Computed values

Crystal & Symmetry & Case & Functional & Remark & Result \\
\hline
Al2CaO4 & No. 11 & vanadium at the Ca position, 1 of 4 replaced & r2SCAN+rVV10 & - & substitution energy 3.8 eV \\
Ta2N & P-31m & (10-11) surface, 6.7 Å film & r2SCAN+SOC & - & work function φ 3.7 eV \\
InAgAuY & No. 216 & (110) surface, film 7.3 angstroms in thickness & GGA-PBEsol & - & surface energy 1.1 J/m² \\
SnPb4Se5 & No. 12 & (100) surface, film 18.6 angstroms in thickness & HSE12 & - & ionization potential 4.6 eV \\
BiCuCa & No. 157 & neutral V(Ca), periodic cell with 27 atoms & r²SCAN & - & largest displacement of a host atom 0.315 Å \\
NiPdCoMn & No. 131 & Au(Co), 1 of 8 replaced & SevenNet-0 (machine-learned potential) & - & substitution energy -0.2 eV \\
scheelite VScO4 & - & Cr(V), 1 of 4 replaced & r2SCAN+rVV10 & - & substitution energy 2.6 eV \\
SnIn2AgAu2 & No. 115 & Bi(Sn), 1 of 4 replaced & vdW-DF2 & - & density of electronic states g(E) within roughly 0.4 eV on either side of the Fermi level 0.354 states/eV per atom \\
PdK2Te2 & No. 71 & - & HSE12 & - & computed bandgap 1.1 eV \\
rutile SnO2 & - & Li(Sn), 1 of 8 replaced & r²SCAN & doubtful & M_tot per cell 3 Bohr magnetons; largest single-site spin moment (m_max) 0.408 Bohr magnetons \\
Nb2CuO6 & No. 2 & - & r2SCAN+D3(BJ) & not the ground state; doubtful & electron band mass 2.20 m0 \\
RbPS3 & No. 71 & (110) surface, film 21.4 angstroms in thickness & GGA-PBEsol & - & surface energy 0.1 J/m² \\